compound; symmetry; system; method; workfunction [eV]
Pd5Sn; -; (110)-cut slab, about 9 Å thick ({111} on the underlying cubic axes); DFT-r2SCAN; 4.95
Ti2Co(110) slab; I4/mmm; 10.4 Å film; BLYP; 3.04
PdAg3(100) slab; Pmmn; 11.6 Å film; DFT-HSE06; 4.46
La2PtGa(100) slab; P21/m; 11.4 Å film; r²SCAN+SOC; 3.15
RuCoNi(010) slab; Pmm2; 5.3 Å film; DFT-PBEsol; 4.89
Mg4LaIr2(001) slab; P42/mnm; 10.0 Å film; v2-sregTM; 3.66
Pd7Cu5(100) slab; C2/m; 10.8 Å film; DFT-r2SCAN; 4.94
Sc4NiCu2Ga; R-3m; (11-20) surface, 11.4 Å film; DFT (LDA); 3.80
Ru4Ir4Co; -; (100)-cut slab, about 8 Å thick (on the ordered crystal's own axes), with Cu for the outermost Ir; DFT (LDA); 4.63
nickel monoselenide; -; (0001)-cut slab, about 8 Å thick, with S for the outermost Se; DFT (LDA); 5.31
MoSi2-type Au2Al; I4/mmm; (100) surface, 10.0 Å film; DFT-HSE06; 4.55
NbW; -; (111) film, about 7 Å thick, with Mo for the outermost Nb; HLE17; 4.51